According to CCSD(T)//ωB97X-D3(BJ), the gas-phase ion-pair formation e⁻ + Hf(NMe2)(OH)3 → Hf(OH)3⁻ + NMe2⁺ (rearranged) + e⁻ (remark: not checked against measurements) has a 0 K thermochemical threshold energy of 9.18 eV. According to r2SCAN molecular dynamics, the recoil ejection of F from the surface of Si(100)-(2×1), with one H on each dimer atom, then modified (added HF: 2.5 per nm²) (kick along the outward normal to the F atom, which has 1 F-Si bond to the surface and is outermost, 1.18 nm² cell at 0 K, one trajectory after a recoil of 5.077 eV, the departing fragment being the kicked atoms with any ligands that hung on them, less any that have broken away) (remark: may be off, as the trajectory didn't conserve energy well) has a restoring force on the departing fragment at 7.81 fs of 3.65 eV/Å, a restoring force on the departing fragment at 16.73 fs of 4.04 eV/Å, a restoring force on the departing fragment at 51.23 fs of -8.42 eV/Å, a restoring force on the departing fragment at 67.73 fs of 3.78 eV/Å, a restoring force on the departing fragment at 148.73 fs of 0.25 eV/Å and a restoring force on the departing fragment at 282.23 fs of 3.17 eV/Å. According to r2SCAN with HSE06 band edges + a polaron self-interaction correction, Li_{Al} in ordered In0.125Al0.875N (No. 8) (ordered alloy structure, 2a position with 4 bonds to N averaging 1.91 Å in the host, μ − μ(element) = -0.84 eV for Li and -3.06 eV for Al) (remark: a lower state may be missing; not checked against measurements) has a charge-state -1 formation energy (EF at the VB maximum) of 4.67 eV. According to r2SCAN meta-GGA, the (101) facet of titania (No. 141) (anatase structure, 17.6 Å slab, relaxed in the 1×1 cell, cut between atomic planes 1.18 Å apart, with O outermost on both sides, for the Ti atom 0.85 Å below the outermost atom) (remark: may depend on the slab's thickness) has an atomic displacement along the outward surface normal from the bulk-truncated position of -0.14 Å, an in-plane displacement from the bulk position of 0.01 Å, a Bader charge of 2.28 e and a shortest titanium-oxygen distance of 1.774 Å. At the ωB97M-V/C-PCM//B3LYP-D4 level, Ge-Ge bond cleavage in GeH2(GeH3)-GeH3 (a cluster model of germanium) by OH⁻ in aqueous solution (direct mechanism with no adduct intermediate, 2 additional explicit waters, etchant concentration 1 mol/L) (remark: this method missed its lab check; ωB97M-V's barriers for Ge and SiGe are far above those from measured etch rates) shows a ΔG‡ at 25 °C (maximum rise in G from the reactants or any prior minimum) of 81.0 kJ mol⁻¹ and a common logarithm of the transition-state theory (TST) rate per bond per second in 1 molar etchant at 25 °C of -1.4. At the r2SCAN meta-GGA level, Mn substituting for Sc at the coincidence interface of Al3Sc(111) with Ti(0001) (most stable site, one solute atom per 0.87 nm², matched at 1:4 surface cells, rotated by 0°, Ti strained by -1.6% and -1.6%) (remark: an idealized interface, with no sites tried inside the Ti) shows a nearest Al neighbour distance from the Mn solute of 2.74 Å, a nearest Ti neighbour distance from the Mn solute of 2.98 Å, a Hirshfeld-partitioned magnetic moment of solute Mn of 3.46 μB and a manganese solute atomic volume from Voronoi analysis of 16.2 Å3. At the r2SCAN+rVV10 level, the etch step (*O)3SiF + HF(g) → (*O)2SiF2 + *OH (HF breaking the Si-O back bond) on amorphous SiO2 with 4.1 F per nm² (at the Si that starts bonded to F at 1.56, O at 1.61, O at 1.62 and O at 1.64 Å, whose 1.64 Å bond breaks, 1.45 nm² cell) (remark: this method missed its lab check on barriers; one patch of a glass that a learned potential made; one site of one small amorphous model; the surface is metastable, as it has a lower form) shows an activation energy from the adsorbed state of 1.23 eV, a barrier height relative to the separated reactants of 0.90 eV, a ΔE‡_rev of 2.13 eV and an overall activation barrier ΔE‡ (largest uphill difference between any state and a subsequent one) of 1.23 eV. At the HSE06 on r2SCAN+rVV10 geometries level, a bilayer of ZrSSe (S-Zr-Se from the bottom) on PtSe2 in AbC BcA stacking (sites lettered from the bottom, anions in capitals, strained to a common lattice) (remark: not checked against measurements) shows a theoretical band gap of 1.17 eV. At the r2SCAN+rVV10 level, R-type (parallel) bilayer GaSe sliding from the AbbA BccB state to the AbbA CaaC state (-2% in-plane biaxial strain, sites labeled bottom to top, uppercase for anions and lowercase for cations) (remark: not checked against measurements) shows an EDW (shear wall, FK model) of 0.667 eV/nm, a tensile domain wall energy (Frenkel-Kontorova model) of 1.110 eV/nm and a tensile DW width (FK model) of 7.98 nm. At the HSE06 hybrid DFT level, C_{Se} in B1 lead(II) selenide (Δμi = 0 for all elements, relative to the elemental phases) (remark: not checked against measurements) shows a ΔHf (EF = E_VBM + Eg/2) of 5.64 eV, a most stable charge state with the Fermi level at midgap of -2 e and a charge-state -2 formation energy (EF at the VB maximum) of 6.36 eV. At the PBE0-D3(BJ) on r2SCAN+rVV10 geometries level, the reaction Se-Se + HCl → Se-Cl + H-Se of one molecule with one Se-Se bond in As2Se3 with an amorphous structure (one bond chosen as typical (2.33 Å), attacked Se coordinated by 1 Se and 1 As, leaving Se by 1 Se and 1 As, angle to the bond 108°) (remark: a learned potential made the glass; the highest of 2 saddles; a higher saddle may lie on the way) shows a theoretical transition-state band gap at Γ of 2.37 eV. At the r2SCAN on r2SCAN+rVV10 geometries level, one Ne atom in Al3O3N with an amorphous structure (at the limiting aperture of a single model cell, centered 1.84 Å from the closest atom of the undeformed glass, with a nearest contact of 2.04 Å from diffusant Ne to network Al) (remark: not checked against measurements; a learned potential made the glass; bonds of the glass change; what the saddle joins is unconfirmed; the barrier is only a lower bound for its path) shows a permeation energy barrier ΔE_perm (top of the easiest pathway through the glass, with the free gas as zero) of 3.05 eV and an activation energy for diffusion, from the most stable site to the top of the easiest path through the glass of 2.30 eV.